monoclinic RbPaOBr4 (space group C2/m) / r²SCAN+rVV10 / distance to the convex hull: 0.0 meV atom⁻¹ / cohesive energy (E_coh): 4.58 eV atom⁻¹ / theoretical density: 4.98 g/cm3 / ΔHf (incl. SOC): -2.236 eV atom⁻¹
YMn2Si2 (space group I4/mmm) / r²SCAN / C11: 215 GPa / C12: 104 GPa / C13: 72.8 GPa / C33: 223 GPa / C44: 106 GPa / C66: 120 GPa
hexagonal Ba4SrAl5Sn (space group P-6m2) / r²SCAN / R(450 nm): 47 % / R(550 nm): 51 % / R(633 nm): 52 % / R(650 nm): 53 %
BaAu3Sn (space group I4mm) / r²SCAN / EFG tensor eigenvalue Vzz for Ba: -5.94 ×10²¹ V/m² / asymmetry parameter η of the Ba EFG tensor: 0.00 / absolute value of the nuclear quadrupole coupling constant of barium: 33.9 MHz / position of the highest-frequency peak in the barium NQR spectrum: 17.0 MHz / EFG tensor eigenvalue Vzz for Sn: -1.37 ×10²¹ V/m² / asymmetry parameter η of the Sn EFG tensor: 0.00
orthorhombic ScAuGa2 (space group Cmcm) / r²SCAN / resistivity–mean free path product along the worst axis: 20.5 ×10⁻¹⁶ Ω m²
Hf3Ni5 (space group Cmcm) / r²SCAN / theoretical SOC-corrected band gap: 0.00 eV
monoclinic CsCuCl3 (cesium copper trichloride) (space group C2/m) / r²SCAN+rVV10 / distance to the convex hull: 6 meV atom⁻¹ / cohesive energy (E_coh): 3.24 eV atom⁻¹ / theoretical density: 3.85 g/cm3
triclinic C22H26Br2N2O2 (space group P-1) / r²SCAN+rVV10 / C11: 20.0 GPa / C12: 7.2 GPa / C13: 3.2 GPa / C22: 15.8 GPa / C23: 11.9 GPa / C33: 52.1 GPa
tetragonal La2Co3RuP4 (space group P-4m2) / r²SCAN / average QTAIM charge of La: 1.53 e / average QTAIM charge of Co: -0.03 e / average QTAIM charge of Ru: -0.22 e / average QTAIM charge of P: -0.69 e
orthorhombic K2PuBr5 (space group Pnma) / r²SCAN+U / plutonium site moment: 4.83 μB
orthorhombic Zr4TiZn (space group Cmmm) / r²SCAN / plasma frequency ωp: 3.20 eV / RMS Fermi velocity: 3.12 ×10⁵ m/s / ρ0λ product: 16.0 ×10⁻¹⁶ Ω m² / lowest Drude plasma frequency: 3.13 eV / maximum Drude plasma frequency: 3.28 eV / ρλ product along the best axis: 14.9 ×10⁻¹⁶ Ω m²
cubic AgMg3Se4 (space group Pm-3m) / r²SCAN / unscreened Drude ħω_p: 3.25 eV / first (lowest) plasmon energy: 1.22 eV / photon-energy span of the clear window above the plasmon: 0.00 eV / solar absorptivity of the opaque material: 71 % / VLT (10 nm film): 86 % / absorptive part ε2 of the interband dielectric function averaged from 800 to 2500 nm: 4.9
orthorhombic Tl2BaCeF8 (space group Pmmm) / r²SCAN / average electron effective mass: 25.00 m_e
tetragonal Hf4WIn3 (space group P4/mmm) / r²SCAN / interband part of Im ε(ω) at a photon energy of 3 eV: 19 / interband part of Im ε(ω) at a photon energy of 5 eV: 10
monoclinic CsAgMnCl4 (space group P21/m) / r²SCAN+U+rVV10 / largest sphere-integrated spin magnetisation: 4.29 μB
cubic Ca6TiO8 (space group Fm-3m) / r²SCAN / shortest Ti–O bond length: 2.01 Å / shortest Ca–O bond length: 2.35 Å